Simulation summary

HSE06 on r2SCAN geometries gives an O atom (bonded to 1 In, 1 Ga and 1 Zn at 1.83 to 2.04 Å) in InGaZnO4 quenched into the amorphous state at 270 K ps⁻¹ (melt-quench model no. 5, without defects) (remark: such values missed their lab check; a learned potential made the glass) a C_Q (e²qQ/h) of ¹⁷O of 5.09 MHz.